Calculated properties

We ran r2SCAN+rVV10 on a Pca2_1 HfO2 (010) slab in vacuum (4 cation layers) (polarization along c, H2O adsorbed on both sides, 2 per side per 26 Å² surface cell) (remark: the same calculation in HSE06 missed its lab check; sensitive to the arrangement of H; the k-mesh can miss a band edge) and found that its ionisation energy (from the bulk band edge, mean of both faces) is 7.26 eV.

We ran r2SCAN+rVV10 on a Pca2_1 ZrO2 (100) slab in vacuum (4 cation layers) (polarization along c, H2O adsorbed on both sides, 2 per side per 26 Å² surface cell) (remark: not checked against measurements; sensitive to the arrangement of H; the k-mesh can miss a band edge) and found that its ionisation energy (mean of both faces) is 6.46 eV, its electron affinity (mean of both faces) is 1.82 eV and its calculated band gap (counting any surface states) is 4.64 eV.

When a Pca2_1 Hf0.5Zr0.5O2 (001) slab in vacuum (12 cation layers) (polar direction c, Hf/Zr/Hf/Zr plane sequence, 1×2 slab cell, O²⁻ addition (positive face) and removal (negative face), 1 of each per 53 Å² cell) is calculated with r2SCAN+rVV10 (remark: not checked against measurements; the k-mesh can miss a band edge), the ionisation energy (polarization's positive face) is 7.44 eV, the ionisation energy (polarization's negative face) is 7.62 eV, the electron affinity (polarization's positive face) is 3.58 eV, the electron affinity (polarization's negative face) is 3.76 eV and the calculated band gap (counting any surface states) is 3.86 eV.